Simulation summary

Formula, System, Theory, Remark, Atoms-in-molecules (AIM) charge of the reacting Al atom at the transition state [e], Atoms-in-molecules (AIM) charge of the reacting S atom at the transition state [e]
amorphous Al2O3 with 7.2×10¹⁴ OH/cm², "reaction C6H13S* + H2 → HexSH + H* at a full inhibitor layer of hexanethiol (bound by HexSH + OH* → C6H13S* + H2O; 4.5 per nm²), 1.11 nm² cell", r2SCAN+rVV10, one patch of a glass that a learned potential made; the slab has a lower form, 2.55, -0.47